Task: estimate the DFT-PBEsol result for ordered In0.5Ga0.5As0.5Sb0.5 in R3m.
Answer: density 5.533 g/cm3, avg. NN distance rNN 2.609 Å, a 4.309 Å, c-axis lattice parameter 21.35 Å and mean bond length between the As site and its 4 nearest neighbours 2.594 Å

Q: What does DFT-PBEsol give for WRu3O8 in R-3?
A: The mean atomic volume is 9.6 Å³/atom.

Q: What does RPBE give for Al2PtCo in P4/mmm?
A: The average DOS within approximately ±0.2 eV of the Fermi level is 0.311 states/eV per atom, the average Fermi velocity is 6.491 10⁵ m/s, the spin polarisation of the electronic states near the Fermi level is 23.82 % and the maximum spin magnetic moment on a single atom is 0.775 μ_B.

Q: What does DFT-PBEsol give for ordered Ta1.5Nb0.5O5 in Pm?
A: The orientationally averaged effective hole mass (harmonic average) is 1.899 mₑ.